La2Pd2AsP (P-6m2, #187) was studied in r2SCAN, where its imaginary dielectric function ε_2 (interband only) at 3 eV equals 11 and its imaginary dielectric function ε_2 (interband only) at 5 eV equals 8.3. Within r2SCAN, Sc2CuAu (Fm-3m, #225) is found to have an imaginary dielectric function ε_2 (interband only) at 0.5 eV of 101, an imaginary dielectric function ε_2 (interband only) at 0.75 eV of 24, an imaginary dielectric function ε_2 (interband only) at 1 eV of 11, an imaginary dielectric function ε_2 (interband only) at 1.25 eV of 6.0, an imaginary dielectric function ε_2 (interband only) at 1.5 eV of 6.1 and an imaginary dielectric function ε_2 (interband only) at 2 eV of 4.9. Within r2SCAN, Y2Ni4RhGe3 (P-4m2, #115) is found to have an imaginary dielectric function ε_2 (interband only) at 0.5 eV of 74, an imaginary dielectric function ε_2 (interband only) at 0.75 eV of 38, an imaginary dielectric function ε_2 (interband only) at 1 eV of 33, an imaginary dielectric function ε_2 (interband only) at 1.25 eV of 23, an imaginary dielectric function ε_2 (interband only) at 1.5 eV of 20 and an imaginary dielectric function ε_2 (interband only) at 2 eV of 17. Within r2SCAN, Ca2MgAu2In3 (Cm, #8) is found to have an imaginary dielectric function ε_2 (interband only) at 0.5 eV of 55, an imaginary dielectric function ε_2 (interband only) at 0.75 eV of 36, an imaginary dielectric function ε_2 (interband only) at 1 eV of 30, an imaginary dielectric function ε_2 (interband only) at 1.25 eV of 26, an imaginary dielectric function ε_2 (interband only) at 1.5 eV of 22 and an imaginary dielectric function ε_2 (interband only) at 2 eV of 23. Y2AgHg (Fm-3m, #225) was studied in r2SCAN, where its imaginary dielectric function ε_2 (interband only) at 0.5 eV equals 58, its imaginary dielectric function ε_2 (interband only) at 0.75 eV equals 28, its imaginary dielectric function ε_2 (interband only) at 1 eV equals 14, its imaginary dielectric function ε_2 (interband only) at 1.25 eV equals 13, its imaginary dielectric function ε_2 (interband only) at 1.5 eV equals 14 and its imaginary dielectric function ε_2 (interband only) at 2 eV equals 11. Na2HgPb (F-43m) was studied in r2SCAN, where its imaginary dielectric function ε_2 (interband only) at 3 eV equals 13 and its imaginary dielectric function ε_2 (interband only) at 5 eV equals 2.8. Y5MgAg4 (P4/mmm, #123) was studied in r2SCAN, where its imaginary dielectric function ε_2 (interband only) at 3 eV equals 6.4 and its imaginary dielectric function ε_2 (interband only) at 5 eV equals 4.6. Within r2SCAN, Ca2La3Ni2 (C2/m, #12) is found to have an imaginary dielectric function ε_2 (interband only) at 3 eV of 8.4 and an imaginary dielectric function ε_2 (interband only) at 5 eV of 4.2.